Computed values

With VASP (PBE, rigid bands), we obtain for H|Ge1Si1|Br at +2% strain with 12.5×10¹² electrons per cm² a ΔEg (Stark) of 1 meV.
Calculations on Br|Ge1Si1|CN with 25×10¹² electrons per cm² with r2SCAN yield a ΔEg (Stark) of 41 meV, an applied gate bias of 1.67 V and a capacitance equivalent thickness of 1.42 nm.